Calculated properties

## scandium orthoaluminate (#140)
vdW-DF results
calculated smallest direct gap: 2.813 eV

## Nb-W compound NbW (#65), +1.5% uniaxial strain along [010]
optB88-vdW results
remark: without LO-TO splitting
highest zone-center phonon frequency: 226 cm-1

## tungsten dioxydifluoride (#26)
rev-vdW-DF2 results
remark: doubtful
longest distance from W to its first shell of neighbours: 2.116 Å

## Ag-Cu-Pd-Bi compound AgCuPdBi (#216)
WC results
volume: 18 Å³/atom

## tungsten molybdenum nitride (WMoN) (#160)
r2SCAN results
volume: 12 Å³/atom

## PtNi3Cu2Al4 (P3m1)
EAM (force field) results
shear modulus (Hill average): 18.96 GPa
Young's modulus (Hill average): 53.18 GPa
elastic constant C11: 125.4 GPa
elastic constant C12: 102.2 GPa
elastic constant C13: 62.96 GPa
elastic constant C33: 121.1 GPa

## lead tin selenide (Pb4SnSe5) (#139), -0.8% uniaxial strain along [001]
GFN1-xTB (tight binding) results
volume: 25 Å³/atom

## Au2ZnGeS4 (I-42m), at 3 GPa
PBE results
calculated band gap: 0.0 eV

## yttrium rhodium silicide (YRh2Si2) (#139)
PBEsol results
density of states within about 0.2 eV of the Fermi level: 0.425 states/eV per atom

## Ir-Rh-Co compound IrRh2Co9 (#189), +1.5% biaxial strain in the (0001) plane
PBE results
volume: 12 Å³/atom

## Mg2GeSnO6 (#9), +1.5% biaxial strain in the (100) plane
r2SCAN results
volume: 13 Å³/atom

## NiAs-type niobium(II) sulfide, +3% biaxial strain in the (0001) plane, other dimensions held
r2SCAN results
density of states within about 0.2 eV of the Fermi level: 0.685 states/eV per atom
mean Fermi velocity: 5.216 10⁵ m/s
energy relative to the unstrained cell: 30.57 meV/atom
mean in-plane stress, positive in tension: 10.22 GPa

## InGa2Al5N8 (P-42m)
r2SCAN results
hole mass (harmonic mean over directions): 0.595 m_e

## γ-Si3N4 (Fd-3m), -0.5% biaxial strain in the (001) plane
CHGNet 0.3.0 (machine-learned potential) results
energy relative to the unstrained cell: 0.547 meV/atom
mean in-plane stress, positive in tension: -2.134 GPa

## Al2NP (#156)
r2SCAN results
lattice constant a: 3.463 Å
lattice constant c: 5.755 Å
density: 2.749 g/cm³
mean distance to the nearest neighbour: 2.022 Å
shortest distance from N to its first shell of neighbours: 1.893 Å
longest distance from N to its first shell of neighbours: 2.058 Å

## ordered Zr0.5Hf0.5S2 (#115)
HSE06@PBE results
calculated band gap: 1.8 eV

## Si4N4SO (#8)
PBE results
remark: doubtful
hole mass (harmonic mean over directions): 2.286 m_e

## silver aluminum disulfide (#156), +1% uniaxial strain along [1-100]
r2SCAN results
mean electron effective mass: 0.22 m_e

## α-titanium aluminium carbide 312
PBEsol results
volume: 12 Å³/atom

## RuCo2Cu (Cm), +1.5% biaxial strain in the (100) plane
LDA results
density of states within about 0.2 eV of the Fermi level: 1.458 states/eV per atom
mean Fermi velocity: 2.098 10⁵ m/s
spin polarisation near the Fermi level: -26.14 %
largest spin moment on one atom: 1.469 μB

## Hf3NbO8 (Amm2), -3% uniaxial strain along [010]
WC results
volume: 11 Å³/atom

## Eu2OI2 (Ibam)
PBE+U results
formation energy: -2.4 eV/atom

## ordered Hf0.5Zr0.5O2 (#7), -1.6% biaxial strain in the (001) plane
PBEsol results
longest distance from Zr to its first shell of neighbours: 2.221 Å
strain normal to the (001) plane: 1.142 %

## PbSi5C5Sn (Pm)
PBEsol results
density of states within about 0.4 eV of the Fermi level: 0.182 states/eV per atom